Computed values

ordered Ba₀.₅Sr₀.₅TiO₃ in Amm2, +3% (001) biaxial strain, out-of-plane dimension fixed | DFT-PBE (remark: doubtful) | directionally averaged hole effective mass (harmonic mean) 1.266 mₑ | total energy per atom referenced to zero strain 23.81 meV per atom
AlB₃As₄ in P-43m, (001)-plane biaxial strain: -3% | DFT-PBEsol | directionally averaged hole effective mass (harmonic mean) 0.234 mₑ | total energy per atom referenced to zero strain 21.76 meV per atom | average in-plane normal stress (+ tensile, − compressive) -7.419 GPa
SnMgGe₂O₇ in C2 | DFT-r2SCAN (remark: doubtful) | directionally averaged hole effective mass (harmonic mean) 1.593 mₑ
ordered In₀.₅Ga₀.₅AlO₃ in Cm, -1% uniaxial strain parallel to [100] | PBE+D3 (remark: doubtful) | directionally averaged hole effective mass (harmonic mean) 0.905 mₑ
SnHfPb₂O₆ in Pmm2, +0.8% uniaxial strain parallel to [100] | DFT-PBEsol | directionally averaged hole effective mass (harmonic mean) 0.621 mₑ | total energy per atom referenced to zero strain 0.532 meV per atom | σ (uniaxial, tension positive) 1.761 GPa
GeSi₂ in Cm | DFT (LDA) | directionally averaged hole effective mass (harmonic mean) 0.180 mₑ
zincblende zinc selenide in F-43m | GLLB-SC | directionally averaged hole effective mass (harmonic mean) 0.273 mₑ [observed: hole mass = 0.6 m_e (zincblende, 300 K)]
AuH₄BiO₄ in P2/m | PBE+D3(BJ) | directionally averaged hole effective mass (harmonic mean) 0.648 mₑ
Ag2O3 in Fdd2, +1.6% uniaxial strain along [001] | DFT-PBE | directionally averaged hole effective mass (harmonic mean) 3.457 mₑ | total energy per atom referenced to zero strain 0.176 meV per atom | σ (uniaxial, tension positive) 0.462 GPa
ordered In₀.₅Ga₀.₅S, two-dimensional (2D) nanosheet, isotropic in-plane strain of +1% | DFT-PBEsol (remark: doubtful) | directionally averaged hole effective mass (harmonic mean) 3.753 mₑ
GeSi5N8 in Pm, +3.38% shear strain between [001] and [010] | GFN1-xTB (tight binding) | directionally averaged hole effective mass (harmonic mean) 1.853 mₑ | total energy per atom referenced to zero strain 2.623 meV per atom | shearing stress 2.151 GPa
Bi₂TeO₆ in R-3 | DFT-PBEsol (remark: doubtful) | directionally averaged hole effective mass (harmonic mean) 5.234 mₑ
AuAsP₂Se₇ in C2 | DFT-PBEsol | directionally averaged hole effective mass (harmonic mean) 0.839 mₑ
ordered Hf₀.₇₅Zr₀.₂₅O₂ in P-4m2 | RPBE (remark: doubtful) | directionally averaged hole effective mass (harmonic mean) 1.298 mₑ
ordered GaTe₀.₂₅Se₀.₇₅ in P3m1 | PBE+D3(BJ) | directionally averaged hole effective mass (harmonic mean) 0.145 mₑ | shear modulus (VRH average) 19.67 GPa | E_VRH 48.56 GPa | C11 87.15 GPa | C12 22.92 GPa
HfGeSi₂O₈ in Pm | DFT-PBEsol | directionally averaged hole effective mass (harmonic mean) 1.610 mₑ
ordered Mg₀.₅Hg₀.₅Se in Pm, (001)-plane biaxial strain: -0.5% | DFT-PBEsol | directionally averaged hole effective mass (harmonic mean) 0.197 mₑ | total energy per atom referenced to zero strain 0.329 meV per atom | average in-plane normal stress (+ tensile, − compressive) -0.366 GPa
Ta2NbSbO10 in Pmm2 | DFT-PBE | directionally averaged hole effective mass (harmonic mean) 1.793 mₑ
SnSi4C5 in P3m1 | GFN1-xTB (tight binding) | directionally averaged hole effective mass (harmonic mean) 1.138 mₑ
novgorodovaite (CaCH₂O₃Cl), (001)-plane biaxial strain: +2% | DFT (LDA) | directionally averaged hole effective mass (harmonic mean) 3.073 mₑ
Au₃AgO₂ in R-3m | AM05 | directionally averaged hole effective mass (harmonic mean) 0.344 mₑ | shear modulus (VRH average) 9.82 GPa | E_VRH 28.40 GPa | C11 125.3 GPa | C12 74.99 GPa
ordered Sc₀.₅Al₀.₅N in P-6m2 | DFT-r2SCAN | directionally averaged hole effective mass (harmonic mean) 0.401 mₑ
fluorite magnesium fluoride | DFT-PBE | directionally averaged hole effective mass (harmonic mean) 2.027 mₑ
HfAl₂SrO₆ in P4/mmm, 6 GPa | mBJ | directionally averaged hole effective mass (harmonic mean) 1.012 mₑ
Cu₇AgO₄ in P2/m, (010)-plane biaxial strain: -0.75% | DFT-PBEsol (remark: doubtful) | directionally averaged hole effective mass (harmonic mean) 0.666 mₑ
polar orthorhombic zirconia | DFT-PBEsol | directionally averaged hole effective mass (harmonic mean) 1.892 mₑ
PtPdHf₂GeSi in Pmm2 | DFT-PBEsol | directionally averaged hole effective mass (harmonic mean) 0.436 mₑ
ordered AlSb₀.₇₅As₀.₂₅ in P-43m | mBJ | directionally averaged hole effective mass (harmonic mean) 0.242 mₑ
ordered In₀.₅Ga₀.₂₅Al₀.₂₅N in P3m1, (11-20)-plane biaxial strain: +0.5% | DFT-PBE | directionally averaged hole effective mass (harmonic mean) 0.242 mₑ | total energy per atom referenced to zero strain 0.558 meV per atom | average in-plane normal stress (+ tensile, − compressive) 1.430 GPa
MgSnS₂ in P4mm | rev-vdW-DF2 | directionally averaged hole effective mass (harmonic mean) 0.734 mₑ
Sr3HfZrO7 in I4mm | DFT-PBEsol | directionally averaged hole effective mass (harmonic mean) 1.361 mₑ
Ti₂SrPbO₆ in P4mm | DFT-PBEsol | directionally averaged hole effective mass (harmonic mean) 1.481 mₑ